At the LAK on r2SCAN geometries level, an O atom (bonded to 2 Ga and 1 Zn; to 1 Ga and 3 Zn without the defect; 3.95 Å from the defect) at an O vacancy (charge +2; the missing O was bonded to 1 In, 1 Ga and 1 Zn; nearest metals In at 2.1 Å, Zn at 2.2 Å, Ga at 2.4 Å, Zn at 2.9 Å and Zn at 3.0 Å) in glassy InGaZnO4 (remark: such values missed their lab check; a learned potential made the glass) shows a ¹⁷O quadrupolar coupling constant C_Q of 3.85 MHz.
At the LAK on r2SCAN geometries level, an O atom (bonded to 2 In and 1 Zn; 3.74 Å from the defect) at interstitial H (charge +1; as a hydroxyl; nearest metals Ga at 2.5 Å, Zn at 2.6 Å, In at 2.8 Å, In at 2.8 Å and In at 3.0 Å) in amorphous In-Ga-Zn-O (In:Ga:Zn = 2:2:1) (remark: such values missed their lab check; a learned potential made the glass) shows a ¹⁷O quadrupolar coupling constant C_Q of 5.34 MHz.
At the HSE06 on r2SCAN geometries level, an O atom (bonded to 1 In and 4 Zn; 3.38 Å from the defect) at an O vacancy (charge +2; the missing O was bonded to 4 Zn; nearest metals Zn at 1.9 Å, Zn at 2.0 Å, Zn at 2.1 Å, Zn at 2.5 Å and Zn at 2.9 Å) in amorphous In-Zn-O with In:Zn = 1:5 (remark: such values missed their lab check; a learned potential made the glass; the sign means little, as η is near 1) shows a ¹⁷O quadrupolar coupling constant C_Q of 2.54 MHz.
According to r²SCAN, an O atom (bonded to 4 In; 3.29 Å from the defect) at an O vacancy holding two H (charge +2; as one H on metal and a hydroxyl; the missing O was bonded to 3 In; nearest metals In at 1.8 Å, In at 2.3 Å, In at 2.3 Å, In at 3.2 Å and In at 3.6 Å) in amorphous In-Ga-Zn-O (In:Ga:Zn = 10:1:1) (remark: such values missed their lab check; a learned potential made the glass) has a ¹⁷O quadrupolar coupling constant C_Q of 2.70 MHz and an electric-field-gradient (EFG) asymmetry η of 0.50.
At the r²SCAN level, an O atom (bonded to 2 Ga and 1 Zn; 3.06 Å from the defect) at an O vacancy holding one H (charge +1; as H on metal; the missing O was bonded to 2 Ga and 1 Zn; nearest metals Ga at 1.7 Å, Zn at 1.9 Å, Ga at 2.1 Å, Ga at 2.9 Å and In at 3.5 Å) in amorphous In-Ga-Zn-O (In:Ga:Zn = 1:3:2) (remark: such values missed their lab check; a learned potential made the glass) shows a ¹⁷O quadrupolar coupling constant C_Q of 5.86 MHz and an electric-field-gradient (EFG) asymmetry η of 0.19.
According to LAK on r2SCAN geometries, an O atom (bonded to 2 In, 1 Ga and 1 Zn; to 2 In and 1 Ga without the defect; 3.88 Å from the defect) at an O vacancy (charge 0; the missing O was bonded to 1 In, 1 Ga and 1 Zn; nearest metals Ga at 1.5 Å, In at 1.7 Å, Zn at 2.0 Å, Ga at 3.1 Å and Zn at 3.5 Å) in amorphous In-Ga-Zn-O (In:Ga:Zn = 2:1:1) (remark: such values missed their lab check; a learned potential made the glass) has a ¹⁷O quadrupolar coupling constant C_Q of 3.70 MHz.
At the r²SCAN level, an O atom (bonded to 3 In; 3.54 Å from the defect) at an O vacancy (charge 0; the missing O was bonded to 3 In and 1 Ga; nearest metals Ga at 1.6 Å, In at 1.8 Å, In at 2.4 Å, In at 2.7 Å and In at 3.4 Å) in amorphous In-Ga-Zn-O (In:Ga:Zn = 3:1:1) (remark: such values missed their lab check; a learned potential made the glass) shows a ¹⁷O quadrupolar coupling constant C_Q of 4.52 MHz and an electric-field-gradient (EFG) asymmetry η of 0.32.
At the LAK on r2SCAN geometries level, an O atom (bonded to 3 Zn at 1.86 to 1.96 Å) in amorphous In-Zn-O with In:Zn = 1:3 (quenched, defect-free, sample ID 4) (remark: such values missed their lab check; a learned potential made the glass) shows a ¹⁷O quadrupolar coupling constant C_Q of 4.23 MHz.
According to HSE06 on r2SCAN geometries, an O atom (bonded to 4 In; 2.64 Å from the defect) at an O vacancy holding one H (charge +1; as H on metal; the missing O was bonded to 3 In and 1 Ga; nearest metals In at 2.0 Å, In at 2.2 Å, In at 2.3 Å, Ga at 2.9 Å and In at 3.7 Å) in amorphous In-Ga-O with In:Ga = 3:1 (remark: such values missed their lab check; a learned potential made the glass) has a ¹⁷O quadrupolar coupling constant C_Q of -2.65 MHz.
According to r²SCAN, an O atom (bonded to 2 In, 1 Ga and 1 Zn; to 1 In, 1 Ga and 1 Zn without the defect; 3.67 Å from the defect) at an O vacancy (charge +2; the missing O was bonded to 1 In, 2 Ga and 1 Zn; nearest metals Ga at 1.9 Å, Ga at 2.2 Å, Zn at 2.3 Å, In at 2.7 Å and Ga at 3.0 Å) in amorphous In-Ga-Zn-O (In:Ga:Zn = 2:3:1) (remark: such values missed their lab check; a learned potential made the glass) has a ¹⁷O quadrupolar coupling constant C_Q of 4.12 MHz and an electric-field-gradient (EFG) asymmetry η of 0.10.
According to HSE06 on r2SCAN geometries, an O atom (bonded to 3 In and 1 Zn; 2.91 Å from the defect) at an O vacancy (charge 0; the missing O was bonded to 2 In and 2 Zn; nearest metals Zn at 2.1 Å, In at 2.3 Å, Zn at 2.3 Å, In at 2.5 Å and Zn at 2.9 Å) in amorphous In-Ga-Zn oxide (In:Ga:Zn = 5:1:6) (remark: such values missed their lab check; a learned potential made the glass; it may ionize in a larger cell) has a ¹⁷O quadrupolar coupling constant C_Q of 2.03 MHz.
According to HSE06 on r2SCAN geometries, an O atom (bonded to 2 In and 2 Zn at 1.89 to 2.17 Å) in amorphous In-Ga-Zn-O (In:Ga:Zn = 4:1:1) (quenched, defect-free, sample ID 1) (remark: such values missed their lab check; a learned potential made the glass) has a ¹⁷O quadrupolar coupling constant C_Q of 2.61 MHz.
According to HSE06 on r2SCAN geometries, an O atom (bonded to 1 In, 1 Ga and 1 Zn; 3.52 Å from the defect) at interstitial H (charge +1; as a hydroxyl; nearest metals In at 2.7 Å, Ga at 2.9 Å, In at 2.9 Å, Ga at 3.2 Å and Ga at 3.3 Å) in amorphous In-Ga-Zn-O (In:Ga:Zn = 1:2:1) (remark: such values missed their lab check; a learned potential made the glass; includes a lasting rearrangement of the glass) has a ¹⁷O quadrupolar coupling constant C_Q of 5.11 MHz.
According to r²SCAN, an O atom (bonded to 1 In, 1 Ga and 2 Zn; 3.18 Å from the defect) at an O vacancy holding one H (charge -1; as H on metal; the missing O was bonded to 1 Ga and 2 Zn; nearest metals Ga at 1.8 Å, Zn at 2.0 Å, Zn at 2.6 Å, Zn at 3.2 Å and Zn at 3.7 Å) in amorphous In-Ga-Zn-O (In:Ga:Zn = 1:1:2) (remark: such values missed their lab check; a learned potential made the glass; it may ionize in a larger cell; metals trap two of the electrons, and in HSE06 such forms are almost never as stable as charge +1; includes a lasting rearrangement of the glass) has a ¹⁷O quadrupolar coupling constant C_Q of 3.61 MHz and an electric-field-gradient (EFG) asymmetry η of 0.84.
At the r²SCAN level, an O atom (bonded to 3 In and 1 Zn; 3.16 Å from the defect) at an O vacancy holding one H (charge +1; as H on metal; the missing O was bonded to 3 In; nearest metals In at 2.0 Å, In at 2.2 Å, In at 2.2 Å, Ga at 3.0 Å and Zn at 3.1 Å) in amorphous In-Ga-Zn-O (In:Ga:Zn = 4:2:3) (remark: such values missed their lab check; a learned potential made the glass) shows a ¹⁷O quadrupolar coupling constant C_Q of -3.87 MHz and an electric-field-gradient (EFG) asymmetry η of 0.46.
At the HSE06 on r2SCAN geometries level, an O atom (bonded to 2 In and 2 Zn; 2.54 Å from the defect) at an O vacancy holding two H (charge 0; as two H on metals; the missing O was bonded to 2 In and 1 Zn; nearest metals Zn at 1.9 Å, In at 2.0 Å, In at 2.1 Å, In at 3.1 Å and In at 3.4 Å) in amorphous In-Zn-O with In:Zn = 1:1 (remark: such values missed their lab check; a learned potential made the glass; includes a lasting rearrangement of the glass) shows a ¹⁷O quadrupolar coupling constant C_Q of -2.34 MHz.
At the LAK on r2SCAN geometries level, an O atom (bonded to 3 In; 2.41 Å from the defect) at an O vacancy (charge 0; the missing O was bonded to 4 In; nearest metals In at 1.8 Å, In at 2.2 Å, In at 2.9 Å, In at 3.0 Å and In at 3.1 Å) in amorphous In2O3 (remark: such values missed their lab check; a learned potential made the glass; it may ionize in a larger cell; includes a lasting rearrangement of the glass) shows a ¹⁷O quadrupolar coupling constant C_Q of 5.85 MHz.
At the LAK on r2SCAN geometries level, an O atom (bonded to 2 Ga and 1 Zn; 3.82 Å from the defect) at an O vacancy (charge 0; the missing O was bonded to 4 Zn; nearest metals Zn at 1.5 Å, Zn at 1.6 Å, Zn at 2.3 Å, Zn at 2.4 Å and Zn at 3.6 Å) in amorphous Ga-Zn-O with Ga:Zn = 1:5 (remark: such values missed their lab check; a learned potential made the glass) shows a ¹⁷O quadrupolar coupling constant C_Q of 4.91 MHz.
At the r²SCAN level, an O atom (bonded to 4 In at 2.08 to 2.23 Å) in amorphous In-Ga-Zn-O (In:Ga:Zn = 3:1:2) (quenched, defect-free, sample ID 2) (remark: such values missed their lab check; a learned potential made the glass) shows a ¹⁷O quadrupolar coupling constant C_Q of 1.13 MHz and an electric-field-gradient (EFG) asymmetry η of 0.52.